First-principles data

Compound	Space group	Case	Theory	Remark	Result
the reaction Ti(CH3)2Cp2* + H* → Ti(CH3)Cp2* + CH4* on Si/Ti-terminated C54-TiSi2(131) (axes a < b < c)	-	-	r²SCAN+rVV10//rev-vdW-DF2	this method puts whole depositions too far uphill; an adsorbate's ring lies on the surface, and has nearly left its metal	ΔE_rxn (species adsorbed separately) -1.52 eV
amorphous In-Ga-Zn-O (In:Ga:Zn = 1:4:1)	-	Ga atom (bonded to 4 O; 2.29 Å from the defect) at interstitial H (charge +1; as a hydroxyl; nearest metals Ga at 2.3 Å, Ga at 2.4 Å, Zn at 2.5 Å, Zn at 2.6 Å and Ga at 3.1 Å)	LAK on r²SCAN geometries	such values missed their lab check; a learned potential made the glass; the sign means little, as η is near 1	⁷¹Ga C_Q 10.9 MHz
isolated Rh adatom at the B-type step (triangular microfacet) on Ir(111)	-	-	r²SCAN+rVV10	this method missed its lab check on barriers	EES (hopping), descent saddle relative to terrace saddle 0.108 eV; ΔEES for the exchange mechanism, ETS(descent) − ETS(terrace) 0.418 eV
α-quartz SiO2	-	Re_{Si} center, charge 0, spin 1/2, about C2 symmetry, nucleus: O with 2 Si at 1.61 Å, 3.89 Å from the atom with the most spin, mean of 2 alike	r²SCAN on HSE06 geometries	-	¹⁷O quadrupole coupling constant -5.24 MHz; Voronoi spin population of the atom 0.001 electrons
titanium silicide Ti5Si3	P63/mcm, #193	chromium impurity atoms dissolved, chemical potentials bounded by the elemental phases or spontaneous vacancy formation, competing compounds not considered	PBEsol on r²SCAN geometries	not checked against measurements; this route is in doubt	equilibrium interstitial diffusion activation energy Q in the Ti-rich limit, measured from its lowest-energy site 2.03 eV; equilibrium interstitial diffusion activation energy Q in the Si-rich limit, measured from its lowest-energy site 3.37 eV
CoCl2(10-14) with a single extra CoCl2 formula unit	-	reaction Co* + Cl* + HNMe2(g) → Co(NMe2)* + HCl(g) at the added Co atom (originally bonded to 4 Cl), 1.49 nm² slab cell	rev-vdW-DF2//r²SCAN+rVV10	not checked against measurements; its electronic state is in doubt	reaction energy for uptake of the ligand 0.04 eV
t-phase ZrO2 (space group P42/nmc) with 3.12 cation% La and 3.12 cation% V	-	fully relaxed Zr30LaVO64 supercell, one special quasi-random structure	DFT-LDA	the same calculation in r2SCAN+rVV10 missed its lab check	⟨ε^S⟩, static relative permittivity 35.6; lowest principal clamped static permittivity ε^S 25.7; intermediate principal static κ at fixed strain 36.6; largest principal static relative permittivity ε^S 44.5
amorphous indium-zinc oxide (5:1 In:Zn)	-	O atom (bonded to 3 In; 3.73 Å from the defect) at interstitial H (charge -1; as a hydroxyl; nearest metals In at 2.5 Å, In at 2.6 Å, In at 2.6 Å, In at 2.8 Å and In at 2.9 Å)	r2SCAN meta-GGA	such values missed their lab check; a learned potential made the glass; it may ionize in a larger cell; metals trap two of the electrons, and in HSE06 such forms are almost never as stable as charge +1	nuclear quadrupole coupling constant C_Q of ¹⁷O 4.24 MHz; EFG asymmetry parameter η 0.67
A-type La2O3	-	Bi_{La} center, charge +1, spin 1/2, about C3v symmetry, nucleus: La with 7 O at 2.37 to 2.77 Å, 4.67 Å from the atom with the most spin, mean of 3 alike	r²SCAN on HSE06 geometries	this charge is never the stable one	Voronoi spin population of the atom 0.001 electrons
reaction Hf(N(CH3)2)4(NH2)* → Hf(N(CH3)2)4(NH)* + H* on Hf/N-terminated HfN(100)	-	-	RPBE//rev-vdW-DF2	this method puts whole depositions too far uphill	ΔE_rxn (species adsorbed separately) -0.71 eV
interstitial O near the interface of Al2O3 on 4H-SiC(0001)	-	5.2 Å into the amorphous Al2O3 from interface 2, the C face, (000-1), of 4H-SiC against Al2O3, bonded to 2 Al at charge 0, bonded to 3 Al at charge -2	HSE06 hybrid DFT	one site in one model; the defect moves or rebonds away from this site	net magnetic moment (spin only) in charge state 0 0.00 μB; shortest bond distance from the O atom, to a neighbouring Al, charge state 0 1.754 Å; intrinsic atomic orbital (IAO) partial charge of O in charge state 0 -0.91 e
gallium antimonide GaSb	F-43m, #216	struck Ga lattice atom, 7.57 eV PKA bonded to 4 Sb, 144-atom supercell, 0 K, recoil along [0.27 -0.77 1], 48° from the direction to a bonded neighbor, impact parameter 1.1 Å relative to the Ga atom 4.2 Å ahead, single trajectory	r²SCAN molecular dynamics	-	residual Ga vacancy count 1; residual Sb vacancy count 0.00; total number of atoms left in interstitial, off-lattice or antisite positions 1; number of replacement atoms (excluding antisites) 0.00; final distance of the primary recoil atom from its original lattice site 5.2 Å
hexagonal BN	-	N_{B} center, spin-polarized, total moment 0 μB at charge state +2 and 1 μB at charge state +1	r2SCAN meta-GGA	one charge would lose its carrier to a band; such values missed their lab check	PL band width W(0 K) for electron capture by the +2 state 0.58 eV
intermediate complex on the reactant side of the transition state for the gas-phase insertion Nb(CH3)3Cl2 + SiCl2 → Nb(SiCl2CH3)(CH3)2Cl2	-	total electron spin 0	PBE0-D3(BJ)//ωB97X-D3(BJ)	not checked against measurements	relative enthalpy ΔH at 298 K (isolated reactants taken as zero) -23.5 kJ/mol
NbP	I41md	free-standing 0.66 nm thick (112) film, 6 atomic layers, unlike faces with the top one Nb-terminated, with 3.4 F atoms/nm² adsorbed in an ordered layer on the top face	PBEsol on rescaled r²SCAN geometries	functionals differ widely on its moments	electronic density of states D(EF) per atom of the conducting material 0.757 states/(eV atom)
amorphous gallium-zinc oxide (1:2 Ga:Zn)	-	Zn atom (neighbours O at 1.94, 1.97, 1.99 and 2.02 Å; nearest metal Zn at 2.72 Å; 4.17 Å from the defect) at an O vacancy with one H 2.1 Å away (charge 0; as H on metal; the missing O was bonded to 1 Ga and 3 Zn; the metals nearest to the vacant site are Ga at 1.7 Å, Zn at 2.1 Å, Zn at 2.4 Å, Zn at 2.4 Å and Zn at 3.3 Å)	HSE06 on r²SCAN geometries	a learned potential made the glass; it may ionize in a larger cell; this form is never the stable one in HSE06	s-orbital spin population in the atom's PAW sphere 0.006 electrons; p-projected spin density integrated over the atomic PAW sphere 0.004 electrons; on-site d spin population (PAW sphere) 0.001 electrons
W	Pm-3n, #223	He_{i} diffusion	PBEsol on rescaled r²SCAN geometries	not checked against measurements	classical energy barrier to three-dimensional migration (no ZPE) 0.11 eV; ZPE-corrected 3D migration barrier (ZPE from r2SCAN) 0.10 eV
an extra Sr atom in organosilicate glass (SiCOH) with one methyl group to three Si	-	Fermi level at mid-gap	PBEsol on r²SCAN geometries	not checked against measurements; the glass is a bond-switching model	stable charge state q 2 e
molybdenum nitride MoN	Pnma, #62	He_{i} center, lowest-energy site, He coordinated by 4 N and 3 Mo	r2SCAN meta-GGA	-	minimum He-N distance 1.92 Å; minimum He-Mo distance 1.98 Å; distance from He to the nearest ideal N lattice site 1.79 Å
initially bare Mo(100), then modified (added S: 7.6 per nm²)	-	recoil ejection of MoS from the surface, kick along the outward normal to the group MoS as a whole with ligands that it shared with its neighbours, which has 9 Mo-Mo, 3 Mo-S and 4 S-Mo bonds to the surface and whose Mo lies 1.25 Å below the highest atom, 0.79 nm² cell at 0 K	RPBE on r²SCAN geometries	the same calculation in r2SCAN missed its lab check on differences between elements' cohesive energies	neutral MoS removal energy at frozen geometry 8.35 eV
wurtzite AlN	P63mc	Y on Al's site next to interstitial N, charge +2, C1 symmetry	r2SCAN meta-GGA	-	bond length r(N–N) in the defect center 1.202 Å; total spin moment m_spin 1 μB
4H-SiC	P63mc, #186	Os_{Si} center, 4H host, h site of the Si sublattice, -1 charge state, spin-1/2, near-Cs symmetry	DD-PBE0 on HSE06 geometries	-	N↑ − N↓ summed over all C atoms 0.32 electrons; N↑ − N↓ summed over all Os atoms 0.35 electrons; N↑ − N↓ summed over all Si atoms 0.33 electrons
reaction Al(CH3)2Cl* → Al(CH3)2* + Cl* on Al/Sc-terminated Al3Sc(111) precovered with 2.5 (MeCp) per nm²	-	slab cell with a surface area of 2.03 nm²	RPBE//rev-vdW-DF2	the surface itself rearranges; the layer rearranges into a higher form than its reference, and a lower one may exist; may include a further rebuilding of the surface	transition-state energy referenced to the vapor-phase reactant 1.00 eV
Al,H-codoped monoclinic HfO2 (P21/c) with Al on 6.25% of cation sites and H on 3.12% of anion sites	-	fully relaxed Hf30Al2O62H2 supercell, one special quasi-random structure	r2SCAN meta-GGA	not checked against measurements	shortest cell edge in the pseudocubic setting 5.117 Å; intermediate pseudocubic lattice parameter 5.141 Å; largest pseudocubic lattice parameter 5.281 Å